{"compound": "CoCu", "space_group": "Amm2", "method": "DFT (PBEsol)", "DOS spin polarization near EF [%]": -65.23, "G_Hill [GPa]": 71.15, "E_Hill [GPa]": 190.7, "Poisson's ratio (Voigt–Reuss–Hill average)": 0.340, "polycrystalline P-wave velocity [km s⁻¹]": 5.602, "aggregate shear-wave velocity VS [km s⁻¹]": 2.757}
{"compound": "TiVMo2O6", "space_group": "R3", "method": "SOGGA", "DOS spin polarization near EF [%]": -14.29}
{"compound": "CrIr5", "space_group": "Cmmm", "method": "r2SCAN meta-GGA", "DOS spin polarization near EF [%]": 22.97}
{"compound": "V3Fe5", "space_group": "R32", "system": "constrained to the Mn3Fe5 lattice", "method": "DFT (PBEsol)", "remark": "doubtful: two programs disagree under PBEsol", "DOS spin polarization near EF [%]": -15.82, "largest on-site spin moment [μ_B]": 0.510}
{"compound": "W4TiC5", "space_group": "P-6m2", "method": "r2SCAN meta-GGA", "DOS spin polarization near EF [%]": 29.88}
{"compound": "NiF3", "space_group": "R-3c", "system": "constrained to the PdF3 lattice", "method": "r2SCAN meta-GGA", "remark": "doubtful", "DOS spin polarization near EF [%]": 86.35}
{"compound": "MnPd7", "space_group": "Fm-3m", "method": "TPSS", "remark": "not the ground state; doubtful", "DOS spin polarization near EF [%]": -20.04}
{"compound": "Eu4AgAs", "space_group": "Cmmm", "method": "HSE06+D3(BJ)", "DOS spin polarization near EF [%]": 21.58, "G_Hill [GPa]": 19.39, "E_Hill [GPa]": 47.11, "largest on-site spin moment [μ_B]": 7.108, "Poisson's ratio (Voigt–Reuss–Hill average)": 0.215, "polycrystalline P-wave velocity [km s⁻¹]": 2.763}
{"compound": "LiNi", "space_group": "R-3m", "system": "on the lattice of MgNi", "method": "DFT (PBEsol)", "DOS spin polarization near EF [%]": -33.29, "largest on-site spin moment [μ_B]": 0.141, "Drude plasma energy ħω_p averaged over directions [eV]": 3.615, "basal-plane Drude plasma energy ħω_p [eV]": 4.374, "Drude plasma energy ħω_p along the c axis [eV]": 0.966, "orientationally averaged ρλ figure of merit [10⁻¹⁶ Ω m²]": 15.38}
{"compound": "CaZrCo2", "space_group": "P4/mmm", "method": "vdW-DF-cx", "DOS spin polarization near EF [%]": 10.04, "largest on-site spin moment [μ_B]": 0.411}
{"compound": "VFeBi", "space_group": "P6_3/mmc", "method": "OFR2", "remark": "doubtful", "DOS spin polarization near EF [%]": 28.38, "largest on-site spin moment [μ_B]": 1.459}
{"compound": "Mo2NiGa", "space_group": "F-43m", "system": "constrained to the Fe2NiGa lattice", "method": "r2SCAN meta-GGA", "DOS spin polarization near EF [%]": 42.85, "largest on-site spin moment [μ_B]": 0.561}